Calculated properties

At the DFT (r2SCAN) level, the (010) surface of RbGeF2Cl (space group P21/m) (9.0 Å film) shows a VBM depth below vacuum of 6.1 eV.
At the DFT (r2SCAN) level, Hf₂Zr₃BN₄ (space group C2/m, monoclinic) shows a mean interatomic distance between hafnium and its 6 nearest neighbouring atoms of 2.288 Å and a mean interatomic distance between zirconium and its 6 nearest neighbouring atoms of 2.324 Å.
According to N12, the Ga_In defect (11-fold site) in Y₂In₃ (space group Fdd2, orthorhombic) (1 in every 18 substituted) has a D(E) averaged from about 0.4 eV below to about 0.4 eV above EF of 0.717 states/eV per atom.
According to BEEF-vdW, the Hᵢ[0] defect in NbPt (space group P4/mmm, tetragonal) (in the niobium-rich limit, using a cell of 32 atoms) (remark: doubtful: it includes the strain energy of another functional's geometry) has a defect formation enthalpy ΔHf of 0.4 eV.
According to DFT (r2SCAN), the (111) Hf₆In₂S surface (space group Fm3̄m, cubic) (film 5.3 angstroms in thickness) has a γ_surf of 1.9 J m⁻².
According to hybrid DFT (HSE06), the (100) MgZn₂S₂Se surface (space group Imm2, orthorhombic) (film 11.7 angstroms in thickness) has an electron affinity χ of 3.2 eV.
At the DFT (r2SCAN) level, the (010) surface of Y3Cu4Zn2 (space group C2/m) (8.5 Å film) shows a ⟨dNN⟩ of 2.590 Å, a film thickness t from the outermost nuclear positions of 6.454 Å and a closest atom–atom distance of 2.372 Å.
At the r2SCAN+rVV10 level, the Vac_Mo[0] defect (site 3 of 3) in ordered W₀.₂₅Mo₀.₇₅S₁.₅Te₀.₅ (space group Pm, monoclinic) (supercell of 24 atoms) shows a calculated widest gap in the density of states around EF of 0.513 eV and a calculated HOMO-LUMO gap of 0.513 eV.